Cd8S6SeTe (R3m), +1% uniaxial strain along [0001] / Stillinger-Weber (force field) / E(ε) − E(0) 0.802 meV per atom / uniaxial stress σ (positive in tension) 0.980 GPa
ordered Si0.5Ge0.5 (R-3m), +3% (11-20) biaxial strain / PBEsol / E(ε) − E(0) 21.02 meV per atom / average of the two in-plane principal stresses (tension taken as positive) 5.026 GPa